Crystal & Symmetry & Functional & Self-consistent r2SCAN magnetocrystalline anisotropy constant K [MJ/m³] & Magnetocrystalline anisotropy energy (MAE) per magnetic atom from self-consistent r²SCAN calculations [meV] \\
\hline
Gd$_4$Te$_7$ & P$\bar{4}$m2, No. 115 & r²SCAN with spin-orbit coupling, self-consistent & -0.75 & -0.402 \\
Fe$_2$MnGa & Immm, No. 71 & r²SCAN with spin-orbit coupling, self-consistent & 0.18 & 0.0192 \\
MgMnTi$_2$O$_6$ & R3, No. 146 & r²SCAN with spin-orbit coupling, self-consistent & -0.14 & -0.090 \\
LuFe$_4$B & P6/mmm, No. 191 & r²SCAN with spin-orbit coupling, self-consistent & -1.197 & -0.143 \\
ilmenite-type MgMnO$_3$ & - & r²SCAN with spin-orbit coupling, self-consistent & 0.17 & 0.052 \\